Computed values

When CsRbPdSi2 [P3m1] is calculated with PBEsol (remark: without LO-TO splitting), the top optical phonon is 641 cm-1.
We ran PBEsol on LaAu2Zn2 [I4/mmm] and found that its bulk modulus is 97 GPa.
When Li6PO5Br [F-43m] (+1% biaxial strain in the (001) plane) is calculated with PBEsol (remark: doubtful), the hole mass (harmonic mean over directions) is 2.438 m_e.
We ran MACE-MPA-0 (machine-learned potential) on rock-salt CdTe [Fm-3m] (+1.5% biaxial strain in the (110) plane) and found that its energy relative to the unstrained cell is 2.770 meV/atom and its mean in-plane stress, positive in tension is 1.001 GPa.
We ran PET-OMat-S (machine-learned potential) on Ag2Cu3NiSn2 [Pm] and found that its lowest optical phonon at the zone centre (negative if imaginary) is 64.72 cm⁻¹.
We ran PET-MAD-S 1.6+D3(BJ) (machine-learned potential) on Ag2MgSiSeTe3 [Cm] and found that its lowest optical phonon at the zone centre (negative if imaginary) is 36.14 cm⁻¹.
When Sc2AlSi2 [Immm] is calculated with HSE06, the elastic Debye temperature is 597.5 K.
We ran r2SCAN on SnMg5Se4Te2 [P3m1] and found that its volume is 30 Å³/atom.
When NiAgCuAl [Pmmm] (+2% biaxial strain in the (001) plane) is calculated with PET-MAD-S 1.6 (machine-learned potential), the volume is 13 Å³/atom.
We ran HLE16 on Cs2CdZnF6 [Fm-3m] and found that its mean electron mass is 0.57 m_e.
When Cr2CuN [Pmmn] is calculated with r2SCAN (remark: doubtful: it includes the strain energy of another functional's geometry), the energy of formation is 0.0 eV/atom.
When CaIn2BaCl6 [R3] (on the lattice of CaIn2PbCl6) is calculated with MS2, the mean electron mass is 0.97 m_e.
When TiNb2Si2 [P4/mbm] (-2.25% biaxial strain in the (001) plane) is calculated with PBEsol, the density of states within about 0.2 eV of the Fermi level is 0.279 states/eV per atom, the energy relative to the unstrained cell is 19.39 meV/atom and the mean in-plane stress, positive in tension is -9.322 GPa.
We ran SevenNet-0 (machine-learned potential) on Ba2SnO2Te2 [P21/m] (remark: without LO-TO splitting) and found that its top optical phonon is 527 cm-1.
We ran HSE06 on Mo2GaC MAX phase [P63/mmc] (-2.4% uniaxial strain along [0001]) and found that its computed band gap is 0.0 eV. In experiments on unstrained Mo2GaC (MAX phase, P63/mmc), the band gap is 0 eV (a metal, no gap).
We ran M06-HF on B6PAs3Sb2 [P3m1] and found that its computed band gap is 5.0 eV.
We ran PBEsol on Co2Ir [I4/mcm] and found that its net moment is 1.2 μB/atom.
We ran PET-OMat-S (machine-learned potential) on La2Ag3Al [Fmmm] (remark: without LO-TO splitting) and found that its top optical phonon is 244 cm-1.
When Sr2SH2 [I4/mmm] is calculated with PET-MAD-S 1.6 (machine-learned potential), the elastic constant C44 is 16.72 GPa, the Poisson's ratio (Hill average) is 0.257, the longitudinal speed of sound in a polycrystal is 4.830 km/s, the transverse speed of sound in a polycrystal is 2.761 km/s and the elastic Debye temperature is 343.2 K.
We ran PBEsol on CoPt2Pd2 [I4/mmm] and found that its lattice constant a is 2.704 Å, its lattice constant c is 19.12 Å, its density is 15.72 g/cm³, its mean distance to the nearest neighbour is 2.639 Å, its shortest distance from Co to its first shell of neighbours is 2.596 Å and its longest distance from Co to its first shell of neighbours is 2.704 Å.
We ran MACE-MPA-0 (machine-learned potential) on Mn3Ir4 [I4/mmm] and found that its volume is 13 Å³/atom.
When B2 TiCo is calculated with PBEsol, the net moment is 0.3 μB/atom.
We ran r2SCAN on KClF6 [R-3m] and found that its volume is 15 Å³/atom.
When LaLuSc2Se6 [P3m1] (-3% uniaxial strain along [1-100]) is calculated with PBEsol (remark: doubtful), the mean electron mass is 0.52 m_e.
When GaAlPAs [Pmm2] (-3% biaxial strain in the (001) plane, other dimensions held) is calculated with LDA, the energy relative to the unstrained cell is 23.10 meV/atom and the mean in-plane stress, positive in tension is -6.179 GPa.
We ran PBEsol on WMoO6 [P4/mmm] (at 2.5 GPa) and found that its volume is 14 Å³/atom.
When Na3MoO4 [I-42m] is calculated with r2SCAN, the volume is 15 Å³/atom.
When TaZr2Ru4Ge2Si2 [Immm] is calculated with HSE06, the computed band gap is 0.0 eV.
When C9H5F3MoO3 [P1] is calculated with HSE06+D3(BJ), the computed band gap is 4.2 eV.
We ran r2SCAN-L on TiSTe [R-3m] and found that its density of states within about 0.2 eV of the Fermi level is 0.430 states/eV per atom.
We ran TASK on WMoS2Te2 [R3m] and found that its hole mass (harmonic mean over directions) is 0.659 m_e.
We ran r2SCAN on Hf2Te [C2/m] (+1% biaxial strain in the (001) plane) and found that its density of states within about 0.4 eV of the Fermi level is 0.664 states/eV per atom, its energy relative to the unstrained cell is 2.393 meV/atom and its mean in-plane stress, positive in tension is 1.595 GPa.